First-principles data

[HISS] V₂Al₃ [C2/m], neutral missing vanadium atom, 30-atom cell: density of states within about 0.4 eV of the Fermi energy = 0.288 states/eV per atom
[HSE] Ta₃W₃Mo₂ [P1̄], neutral Mo-on-Ta antisite defect (next to 2 Mo and 6 W), 32-atom cell: density of states within about 0.4 eV of the Fermi energy = 0.402 states/eV per atom